DFT results

Q: What does TPSS give for a two-dimensional (2D) nanosheet of rhombohedral germanium selenide (space group R-3m) (thickness of 2 layers)?
A: The hole mass (harmonic mean over directions) is 0.263 m_e.